Cu4AgCa in F-43m by PBEsol -> calculated bandgap 0.00 eV
half-Heusler PdZrGe in F-43m by PBEsol -> lowest optical-branch frequency at the BZ center (negative for an imaginary mode) 188.8 cm-1, birefringence Δn (n_e − n_o) 0.000
AgPd3Zr2 in P4mm by PBEsol (remark: without LO-TO splitting) -> highest phonon wavenumber at q = 0 (without LO–TO splitting) 206 cm-1
InZn2Sc3 in P4/mmm by vdW-DF2 -> near-Fermi-level density of states (DOS, window half-width ≈ 0.2 eV) 0.875 states/eV per atom